Simulation summary

r²SCAN predicts that Sn4SiGe5 (space group R3m) (at 0.5 GPa) has a ΔV/V0 of -0.871 %.
HSE06+D3 predicts that aluminum chloride (AlCl3) (space group R-3, #148) (under 4.5 GPa pressure) has a ΔV/V0 of -15.14 %.